compound; symmetry; system; functional; E_f [eV/atom]; expt.
Cr1 Fe3 O6; Cm; -; r2SCAN+U; -1.80; -
ErCuS2; Pnma; -; DFT (r2SCAN); -1.61; -
Cs3 Ni1 O6; C2/m; -; r2SCAN+U; -1.10; -
NaCaSb; P-62m; -; DFT (r2SCAN); -0.96; -
B2 Be3 O6; P31m; -; DFT (r2SCAN); -2.79; B2 Be3 O6 (phase not stated): formation enthalpy = -3105 kJ/mol, or -2.926 eV/atom (298 K)
KNiMnS2; P4/nmm; -; DFT (r2SCAN); -0.89; -
ordered FrI0.6Br0.2Cl0.2; R3m; -; r2SCAN+rVV10; -1.88; -
As2 Cu1 Gd1; P4/nmm; -; DFT (r2SCAN); -0.92; -
Br12 Co3 Mo2; P31m; -; r2SCAN+U+rVV10; -0.78; -
Ca6 Pb1 Pd1; Immm; -; DFT (r2SCAN); -0.43; -
rhombohedral TmOF; -; -; DFT (PBEsol); -4.00; -
B1 Pt4 Rh4; I4/mmm; -; DFT (r2SCAN); -0.07; -
Co3Pt; R-3m; -; DFT (r2SCAN); -0.10; -
rhombohedral BiAlO3; R3c; -; hybrid DFT (HSE06); -2.08; -
I1 K2 O7 V1; P-1; -; r2SCAN+U; -1.57; -
β-Ag3VO4; -; -; r2SCAN+U; -1.17; -
Ag2GaAlTe4; I-4; -; r2SCAN+rVV10; -0.35; -
H1 Rb1 Se1 V1; P4/mmm; -; r2SCAN+rVV10; -0.81; -
RuIr; P-6m2; -; DFT (r2SCAN); -0.03; -
CrB-type ScSi; Cmcm; -; DFT (r2SCAN); -0.87; -
La1 Pd1 Si2 Zn4; P4/mmm; -; DFT (r2SCAN); -0.46; -
K1 Sb1 Te2; C2/c; -; r2SCANh; -0.63; -
Os1 P1 Zr1; P-62m; -; DFT (r2SCAN); -1.01; -
Ir1 P1 Si1; Pmn21; -; DFT (r2SCAN); -0.64; -
Co1 O5 Sr3; I4/mcm; -; DFT (r2SCAN); -2.44; -
Al5 Ni2 Y12; Immm; spin polarisation off; DFT (r2SCAN); -0.26; -
Rb2 Te1; Pbcm; -; DFT (r2SCAN); -1.17; -
Cs1 Ni2 Se3; R-3m; -; r2SCAN+rVV10; -0.67; -
Cl6 Ta1 Tl1; P312; -; DFT (PBE); -1.35; -
Ac1 Br7 Sn2; P21/m; -; r2SCAN+rVV10; -1.45; -
K1 O3 Ru1; Pm-3m; -; r2SCAN+rVV10; -1.42; -
Na3PdO2; Ibam; -; DFT (r2SCAN); -1.13; -